First-principles data

Formula	System	Theory	Remark	Initial-state O 1s binding-energy shift (relative to its element's mean in the defect-free film) [eV]	Initial-state O 1s binding-energy shift (relative to the same atom without the defect) [eV]
low-density amorphous InGaZnO4 (4.75 g/cm³)	O atom (bonded to 2 In and 1 Ga; 3.00 Å from the defect) at interstitial H (charge -1; as H on metal; nearest metals Zn at 1.6 Å, In at 2.5 Å, Zn at 2.7 Å, Zn at 3.0 Å and In at 3.1 Å)	r2SCAN	not checked against measurements; a learned potential made the glass; usually not the lowest form at this charge; includes a lasting rearrangement of the glass; without the cell's charged background, about 0.2 eV higher per unit of positive charge; with the core hole its sign may differ	0.42	0.18